Calculated properties

With rev-vdW-DF2, we obtain for an ordered monolayer of the sulfonic acid C4H10O3S (R-SO3H → RSO3* + H*, R = butyl, H* on a surface anion) on pristine m-ZrO2(-111) (remark: not checked against measurements; a small difference, which magnifies errors) a ΔE per added molecule (2.25 → 4.51 molecules/nm², ΔE < 0 favorable) of -1.7 eV.

Calculations on a surface O atom (bonded to Mo of the adsorbate; accepting an H bond from O; 0.9 Å above the adsorbate-free surface's top heavy atom) beside the adsorbed product of the step O-MoCl4* + H2O → O-MoCl3(OH)* + HCl (earlier: MoCl5 binds at O-H and loses Cl as HCl) on hydroxylated monoclinic HfO2(-111), with 2.3 terminal OH and 2.3 bridging OH per nm² (coverage 0.76 per nm²) with r2SCAN ΔSCF on r2SCAN+rVV10 geometries (remark: its lab check passed, but had no case like this; the product may have lower forms) yield an O 1s BE (vs. E_vac of the adsorbate-free surface, one-point calibration to experiment) of 536.46 eV, an O 1s BE shift from the substrate signal of 1.25 eV, an initial-state O 1s chemical shift referenced to the substrate signal of 1.64 eV and a final-state contribution to the O 1s core-level shift relative to the substrate peak of -0.39 eV.

With HSE06 on r2SCAN geometries, we obtain for a Ga atom (bonded to 4 O; 2.97 Å from the defect) at interstitial H (charge +1; as a hydroxyl; nearest metals Zn at 2.3 Å, Zn at 2.5 Å, Ga at 2.7 Å, Ga at 3.0 Å and In at 3.0 Å) in amorphous InGaZnO4 quenched at 270 K/ps (remark: such values missed their lab check; a learned potential made the glass) a NQCC C_Q for Ga-71 of 14.6 MHz.

Calculations on a C atom (in C6H18SbSi2Sn; bonded to 3 H and Si; one of 6 alike) of the adsorbed product of the step O-SnCl* + Sb(SiMe3)3 → O-Sn(Sb(SiMe3)2)* + SiMe3Cl (earlier: SnCl2 binds at O-H and loses Cl as HCl) on α-cristobalite SiO2(101) with 4.9 single silanols per nm² (coverage 0.61 per nm²) with HSE06 ΔSCF on r2SCAN+rVV10 geometries (remark: its lab check passed, but had no case like this; the product may have lower forms; less sure, as electrons probably drifted into a level that the hole pulls down) yield a C 1s BE (vs. E_vac of the adsorbate-free surface, one-point calibration to experiment) of 289.37 eV.

Calculations on Sr_Ga in monoclinic Ga2O3 (charge +2, spin 3/2, on the Ga site with 6 O at a mean 2.00 Å, about Cs symmetry, nucleus: O with 2 Ga at 1.88 to 2.04 Å and 1 Sr at 2.39 Å, with the most spin, mean of 2 alike) with r2SCAN on HSE06 geometries (remark: a lower, rearranged state exists; a state with opposed spins is lower; the ground state is unsure; in a test radical the isotropic part was over 25% off the all-electron value) yield a Fermi contact hyperfine coupling a_iso of ¹⁷O of -37.4 MHz and a uniaxial hyperfine constant b of the oxygen-17 nucleus (A∥ = a + 2b) of -27.8 MHz.

With r²SCAN, we obtain for the F-43m InAs host with phosphorus incorporated at 3.12% of the arsenic lattice positions (5.6×10²⁰ cm⁻³) (neutral dopants in a periodic supercell, lattice constants fixed at the undoped r2SCAN+rVV10 values, without SOC) (remark: not checked against measurements) an rms electron–defect scattering matrix element of the dopant multiplied by supercell volume Ω, for q = 0.90 Å⁻¹ at 1.27 eV from the conduction band edge of 18 eV Å³.

With r²SCAN, we obtain for an O atom (bonded to 1 Ga and 2 Zn; 3.47 Å from the defect) at interstitial H (charge -1; as a hydroxyl; nearest metals Zn at 2.4 Å, Ga at 2.4 Å, In at 2.7 Å, Zn at 2.8 Å and Zn at 2.8 Å) in amorphous 1:3:2 indium-gallium-zinc oxide (remark: such values missed their lab check; a learned potential made the glass; metals trap two of the electrons, and in HSE06 such forms are almost never as stable as charge +1) a ¹⁷O quadrupole coupling C_Q (eQV_zz/h) of -2.81 MHz and an asymmetry η_Q of the quadrupole coupling tensor of 0.83.

With ωB97M-V/SMD//B3LYP-D4, we obtain for the intermediate in the aqueous cleavage of the Hf-O bond of Hf(OH)3-OY(OH)2(H2O) (a cluster model of doped or mixed HfO2) by HF (3 further explicit waters, etchant at 1 mol/L, a path on which the metal first binds the new group; at this point: with the bond whole and a new group other than water on the metal) (remark: a structure keeps a stray imaginary mode) a WBI of the Hf–O bond to the leaving group of 0.51.